Calculations on Ta3Ni4 in I4/mmm with TPSS yield a near-Fermi-level density of states (DOS, window half-width ≈ 0.2 eV) of 0.511 states/eV per atom.
With vdW-DF-cx, we obtain for CaLaIrAu in Amm2 a near-Fermi-level density of states (DOS, window half-width ≈ 0.2 eV) of 0.507 states/eV per atom and a mean carrier speed at the Fermi energy of 4.605 10⁵ m/s.
Calculations on W4CuAgGa2 in Pm (under biaxial strain of +3% in the (001) plane, other dimensions fixed) with r2SCAN+SOC yield a near-Fermi-level density of states (DOS, window half-width ≈ 0.2 eV) of 0.419 states/eV per atom.
With AM05, we obtain for Ti2GaN in P63/mmc (+0.8% uniaxial strain along [1-100]) a near-Fermi-level density of states (DOS, window half-width ≈ 0.2 eV) of 0.415 states/eV per atom.
Calculations on titanium monoselenide in P6_3/mmc with PBEsol yield a near-Fermi-level density of states (DOS, window half-width ≈ 0.2 eV) of 0.566 states/eV per atom.
With PBEsol, we obtain for Fe3PtNi4 in C2/m (-1.5% (010) biaxial strain) a near-Fermi-level density of states (DOS, window half-width ≈ 0.2 eV) of 0.758 states/eV per atom, a DOS spin polarization near E_F of -51.10 %, a largest local magnetic moment (spin contribution) of 2.774 Bohr magnetons, a strain energy E_s of 4.222 meV/atom and a mean in-plane stress σ_∥ (positive = tensile) of -4.063 GPa.
With HSE12s, we obtain for Zn2InSb2 in I4/mmm (+2.4% biaxial strain in the (110) plane) a near-Fermi-level density of states (DOS, window half-width ≈ 0.2 eV) of 0.281 states/eV per atom, a strain energy E_s of 4.724 meV/atom and a mean in-plane stress σ_∥ (positive = tensile) of 1.082 GPa.
With r2SCAN+rVV10, we obtain for Sc4RhAu2Ga in R-3m a near-Fermi-level density of states (DOS, window half-width ≈ 0.2 eV) of 0.597 states/eV per atom.
Calculations on Nb8V in I4/mmm (uniaxial ε_[001] = -2.4%, ε_⊥ = 0) with PBEsol yield a near-Fermi-level density of states (DOS, window half-width ≈ 0.2 eV) of 1.421 states/eV per atom, a strain energy E_s of 9.004 meV/atom and a uniaxial stress (tension positive) of -6.962 GPa.
Calculations on La2Cu4P3 in I-4m2 with vdW-DF3-opt2 yield a near-Fermi-level density of states (DOS, window half-width ≈ 0.2 eV) of 0.526 states/eV per atom.
With LDA, we obtain for MnTe2 in Pnnm a near-Fermi-level density of states (DOS, window half-width ≈ 0.2 eV) of 0.437 states/eV per atom and a largest local magnetic moment (spin contribution) of 1.484 Bohr magnetons. As measured, MnTe2 (cubic, Pa-3) has an ordered moment of 5 μB (for Mn, 4.2 K).
With r2SCAN, we obtain for TiAuAl in P6_3/mmc (-1.5% (10-10) biaxial strain) a near-Fermi-level density of states (DOS, window half-width ≈ 0.2 eV) of 0.837 states/eV per atom, a strain energy E_s of 5.473 meV/atom and a mean in-plane stress σ_∥ (positive = tensile) of -3.785 GPa.
With rMS-RPBEl, we obtain for Ba2Ga3Al4Ge in P-4m2 a near-Fermi-level density of states (DOS, window half-width ≈ 0.2 eV) of 0.217 states/eV per atom.
Calculations on PdAu3Sb6 in P3m1 with PBEsol yield a near-Fermi-level density of states (DOS, window half-width ≈ 0.2 eV) of 0.548 states/eV per atom.
With r2SCAN, we obtain for La2Cd2Ge in Cmcm (+1.5% uniaxial strain along [100], other dimensions held) a near-Fermi-level density of states (DOS, window half-width ≈ 0.2 eV) of 0.806 states/eV per atom.
With HSE06, we obtain for PtCuGaAl in F-43m a near-Fermi-level density of states (DOS, window half-width ≈ 0.2 eV) of 0.186 states/eV per atom, a mean carrier speed at the Fermi energy of 13.59 10⁵ m/s, a second-order elastic constant C11 of 159.6 GPa, a second-order elastic constant C12 of 159.3 GPa and a second-order elastic constant C44 of 76.44 GPa.